DFT results

At the r2SCAN level, tetragonal CaMg2Pt2 intermetallic (space group P4/mbm) shows a nearest-neighbour Mg–Pt distance of 2.70 angstrom and a smallest calcium–calcium separation d_min of 2.96 angstrom.
According to r2SCAN+rVV10, monoclinic barium gold phosphide Ba3Au2P4 (space group C2/m) has a smallest phosphorus–phosphorus separation d_min of 2.29 angstrom, a nearest-neighbour Au–P distance of 2.46 angstrom and a nearest-neighbour Ba–P distance of 3.22 angstrom.
At the r2SCAN level, monoclinic palladium iridium oxide PdIrO4 (space group P2/m) shows a nearest-neighbour Ir–O distance of 1.92 angstrom and a nearest-neighbour Pd–O distance of 2.00 angstrom.
At the r2SCAN+rVV10 level, triclinic C4H6O2S4 (space group P-1) shows a nearest-neighbour C–H distance of 1.09 angstrom, a nearest-neighbour C–O distance of 1.21 angstrom and a nearest-neighbour C–S distance of 1.75 angstrom.
At the r2SCAN level, rhombohedral Sr2Pd2Zn15 intermetallic (space group R-3m) shows a smallest zinc–zinc separation d_min of 2.56 angstrom, a nearest-neighbour Pd–Zn distance of 2.74 angstrom and a nearest-neighbour Sr–Pd distance of 3.07 angstrom.
According to r2SCAN, orthorhombic Zr8Co2RhCu intermetallic (space group C222) has a nearest-neighbour Zr–Co distance of 2.73 angstrom, a nearest-neighbour Co–Cu distance of 2.74 angstrom and a nearest-neighbour Co–Rh distance of 2.74 angstrom.
At the r2SCAN level, Ac6MoO12 (space group R-3) shows a nearest-neighbour Mo–O distance of 1.96 angstrom and a nearest-neighbour Ac–O distance of 2.42 angstrom.
At the r2SCAN level, trigonal titanium chromium gallium carbide Ti3CrGa2C2 (space group P3m1) shows a nearest-neighbour Cr–C distance of 2.03 angstrom, a nearest-neighbour Ti–C distance of 2.09 angstrom, a nearest-neighbour Cr–Ga distance of 2.70 angstrom and a nearest-neighbour Ti–Ga distance of 2.80 angstrom.